DFT results

We ran PBEsol+D3(BJ) on cubic trisilicon tetranitride (remark: doubtful: it includes the strain energy of another functional's geometry) and found that its energy per atom referenced to the P63/m structure is 27.07 meV per atom.

When γ-Ge3N4 [Fd-3m] is calculated with PBEsol (remark: doubtful), the energy per atom referenced to the P63/m structure is 17.62 meV per atom.

We ran PBE on γ-tritin tetranitride (remark: doubtful: it includes the strain energy of another functional's geometry) and found that its energy per atom referenced to the P63/m structure is -148.5 meV per atom.

When Sn3As4 [I-43d] is calculated with PBE+D3(BJ) (remark: doubtful: it includes the strain energy of another functional's geometry), the energy per atom referenced to the P63/m structure is -84.86 meV per atom.